rev-vdW-DF2 run on hydroxylated m-HfO₂(1̄11) (2.3 terminal OH and 2.3 μ-OH per nm²), band of the antisymmetric Hf-O stretch of O bonded to three Hf and Ru (mixed with the Hf-O stretch of O bonded to two Hf and Ru; the lower in wavenumber of 2 such; 2 modes per cell) at the reacting site after the step O-H* + RuCp2 → O-Ru(C5H5)* + CpH, 1.3 nm² cell (remark: the product may have lower forms) finished: mean length of the stretching bonds = 2.199 Å
rev-vdW-DF2 run on α-cristobalite SiO2(101) with 4.9 single silanols per nm², band of the symmetric Mo-Cl stretch of Cl bonded to Mo (mixed with the skeletal bend at Mo bonded to two Cl, N and two O; one mode per cell) at the reacting site after the step O-MoOCl3* + NH3 → O-MoOCl2(NH2)* + HCl (earlier: MoOCl4 binds at O-H and loses Cl as HCl), 1.6 nm² cell (remark: the product may have lower forms) finished: mean length of the stretching bonds = 2.393 Å
DFT-PBEsol run on amorphous Si3N4 with 4.3 NH2 and 4.3 NH per nm², band of the C-H stretch of CH3 bonded to N (the 2nd highest in wavenumber of 3 such; one mode per cell) at the reacting site after the step N-H* + Hf(NMe2)4 → N-Hf(NMe2)3* + HNMe2, 1.2 nm² cell (remark: one small patch, and a learned potential made the glass; the product may have lower forms) finished: mean length of the stretching bonds = 1.110 Å
r²SCAN+rVV10 run on clean Mo(110) surface, band of the symmetric N-C stretch of CH3 bonded to N (one mode per cell) at the reacting site after the step SiMe3(NMe2) → SiMe3* + NMe2*, 1.1 nm² cell (remark: the product may have lower forms) finished: mean length of the stretching bonds = 1.468 Å, Cartesian force constant between the bond's two atoms (along the bond) = 17.7 eV/Å²